First-principles data

According to the Bethe-Salpeter equation for an X-ray absorption spectrum (on r2SCAN's bands), TlHPO3 (P21/c) has a cross-section at the first peak of the P K edge by the Bethe-Salpeter equation of 0.43 Mb.